Calculated properties

HSE06 predicts that near-interfacial V_O in a stack of nitrided SiO2 on the polar basal planes of 4H-SiC (5.6 Å into the amorphous SiO2 from interface 1, the Si face, (0001), of 4H-SiC against nitrided SiO2, total charge +1, reaction: Si-H-Si → Si-Si + H on a nearby anion) (remark: one path at one site in one model; not checked against measurements) has a forward barrier of 2.54 eV, a reverse barrier of 2.06 eV and a reaction energy (final less initial state) of 0.47 eV.